We ran rVV10 on NbMoS2Se2 [Cm] and found that its formation energy is -0.9 eV/atom.
When Rh3In4 [R-3m] is calculated with PET-OMAD-S (machine-learned potential), the formation energy is -0.4 eV/atom.
When a sheet of ZrSe3 [P2_1/m] (layer count 1) is calculated with PET-MAD-S 1.6 (machine-learned potential) (remark: doubtful: it includes the strain energy of another functional's geometry), the formation energy is -1.2 eV/atom.
When Ta3V8Au [P3m1] is calculated with LDA (remark: doubtful: it includes the strain energy of another functional's geometry), the formation energy is 0.0 eV/atom.